We ran r²SCAN molecular dynamics on the C recoil in C1 Si1 (F4̄3m, no. 216) (bonded to 4 Si, 184-atom cell at 0 K, kicked about 3° off [110], 33° from pointing at a bonded neighbour, on a line that passes 0.2 Å from the C atom 3.1 Å ahead) and found that its greatest distance of the primary recoil atom from its original site for an initial kinetic energy of 27.1 eV is 6.03 Å and its greatest distance of the primary recoil atom from its original site for an initial kinetic energy of 29.7 eV is 5.73 Å.

We ran r²SCAN molecular dynamics on the Ge recoil in Ge (Fd3̄m, no. 227) (bonded to 4 Ge, 144-atom cell at 0 K, kicked along [0.69 1 -0.38], 54° from pointing at a bonded neighbour, on a line that passes 1.3 Å from the Ge atom 4.5 Å ahead) and found that its greatest distance of the primary recoil atom from its original site for an initial kinetic energy of 6.91 eV is 2.45 Å, its greatest distance of the primary recoil atom from its original site for an initial kinetic energy of 8.29 eV is 2.86 Å, its greatest distance of the primary recoil atom from its original site for an initial kinetic energy of 9.95 eV is 3.37 Å, its greatest distance of the primary recoil atom from its original site for an initial kinetic energy of 11.9 eV is 5.38 Å, its greatest distance of the primary recoil atom from its original site for an initial kinetic energy of 14.3 eV is 5.37 Å and its greatest distance of the primary recoil atom from its original site for an initial kinetic energy of 17.2 eV is 5.51 Å.

When a recoiling O atom in HfO2 (monoclinic baddeleyite structure, axes a < b < c, β = 99°, bonded to 4 Hf, 192-atom cell at 0 K, kicked about 3° off [010], 48° from pointing at a bonded neighbour, on a line that passes 0.4 Å from the O atom 2.7 Å ahead) is calculated with r²SCAN molecular dynamics, the greatest distance of the primary recoil atom from its original site for an initial kinetic energy of 11.9 eV is 1.39 Å, the greatest distance of the primary recoil atom from its original site for an initial kinetic energy of 14.3 eV is 1.58 Å, the greatest distance of the primary recoil atom from its original site for an initial kinetic energy of 17.2 eV is 1.88 Å, the greatest distance of the primary recoil atom from its original site for an initial kinetic energy of 20.6 eV is 2.37 Å and the greatest distance of the primary recoil atom from its original site for an initial kinetic energy of 22.6 eV is 2.61 Å.

We ran r²SCAN molecular dynamics on the N recoil in N4 Si3 (β-Si3N4 structure, off the threefold axes, bonded to 3 Si, 182-atom cell at 0 K, kicked along [-0.03 -0.1 0.13 1], 60° from pointing at a bonded neighbour, on a line that passes 0.3 Å from the Si atom 3.4 Å ahead) and found that its greatest distance of the primary recoil atom from its original site for an initial kinetic energy of 11.9 eV is 1.47 Å, its greatest distance of the primary recoil atom from its original site for an initial kinetic energy of 14.3 eV is 1.68 Å, its greatest distance of the primary recoil atom from its original site for an initial kinetic energy of 17.2 eV is 1.92 Å, its greatest distance of the primary recoil atom from its original site for an initial kinetic energy of 20.6 eV is 2.08 Å, its greatest distance of the primary recoil atom from its original site for an initial kinetic energy of 24.8 eV is 2.18 Å and its greatest distance of the primary recoil atom from its original site for an initial kinetic energy of 29.7 eV is 2.26 Å.

When the Si recoil in Si (Fd3̄m, no. 227) (bonded to 4 Si, 144-atom cell at 0 K, kicked about 3° off [-1-1-1], 69° from pointing at a bonded neighbour, on a line that passes 2.0 Å from the Si atom 4.0 Å ahead) is calculated with r²SCAN molecular dynamics, the greatest distance of the primary recoil atom from its original site for an initial kinetic energy of 6.91 eV is 2.35 Å, the greatest distance of the primary recoil atom from its original site for an initial kinetic energy of 8.29 eV is 2.75 Å, the greatest distance of the primary recoil atom from its original site for an initial kinetic energy of 9.95 eV is 3.47 Å, the greatest distance of the primary recoil atom from its original site for an initial kinetic energy of 10.9 eV is 5.08 Å and the greatest distance of the primary recoil atom from its original site for an initial kinetic energy of 11.9 eV is 5.13 Å.

When the Al recoil in Al1 N1 (P6₃mc, no. 186) (wurtzite structure, bonded to 4 N, 192-atom cell at 0 K, kicked along [0.91 -0.22 -0.69 -1], 48° from pointing at a bonded neighbour, on a line that passes 0.9 Å from the N atom 4.3 Å ahead) is calculated with r²SCAN molecular dynamics, the greatest distance of the primary recoil atom from its original site for an initial kinetic energy of 35.7 eV is 3.42 Å, the greatest distance of the primary recoil atom from its original site for an initial kinetic energy of 39.1 eV is 3.72 Å and the greatest distance of the primary recoil atom from its original site for an initial kinetic energy of 42.8 eV is 4.70 Å.

When a recoiling Mg atom in MgO (Fm-3m) (bonded to 6 O, 184-atom cell at 0 K, kicked about 3° off [110], 43° from pointing at a bonded neighbour, on a line that passes 0.1 Å from the Mg atom 3.0 Å ahead) is calculated with r²SCAN molecular dynamics, the greatest distance of the primary recoil atom from its original site for an initial kinetic energy of 11.9 eV is 1.36 Å, the greatest distance of the primary recoil atom from its original site for an initial kinetic energy of 17.2 eV is 1.65 Å, the greatest distance of the primary recoil atom from its original site for an initial kinetic energy of 20.6 eV is 1.80 Å, the greatest distance of the primary recoil atom from its original site for an initial kinetic energy of 24.8 eV is 1.93 Å, the greatest distance of the primary recoil atom from its original site for an initial kinetic energy of 29.7 eV is 2.04 Å and the greatest distance of the primary recoil atom from its original site for an initial kinetic energy of 32.6 eV is 2.09 Å.

We ran r²SCAN molecular dynamics on the O recoil in O2 Si1 (α-quartz structure, bonded to 2 Si, 180-atom cell at 0 K, kicked along [0.1 0.09 -0.19 1], 54° from pointing at a bonded neighbour, on a line that passes 1.3 Å from the Si atom 1.0 Å ahead) and found that its greatest distance of the primary recoil atom from its original site for an initial kinetic energy of 11.9 eV is 1.73 Å, its greatest distance of the primary recoil atom from its original site for an initial kinetic energy of 14.3 eV is 2.13 Å, its greatest distance of the primary recoil atom from its original site for an initial kinetic energy of 15.7 eV is 3.49 Å and its greatest distance of the primary recoil atom from its original site for an initial kinetic energy of 17.2 eV is 3.44 Å.